Within r2SCAN+U, Fe4O17Rb13 (space group P-1, #2) is found to have a calculated electronic band gap of 0.45 eV. Within PBE, BrEuI (space group Pnma, #62) is found to have a crystallographic density Dx of 5.97 g/cm^3, an energy relative to the most stable decomposition products of 30 meV atom⁻¹ and a cohesive energy (E_coh) of 3.36 eV atom⁻¹.